Calculated properties

With r2SCAN, we obtain for In2CuAgS4 (I-4) a theoretical band gap of 0.44 eV.